First-principles data

HfSn3Se8, freestanding sheet; HSEsol (remark: doubtful: it includes the strain energy of another functional's geometry); E_mix (reference: SnSe2 and HfSe2 sheets of the same type) 41.15 meV atom⁻¹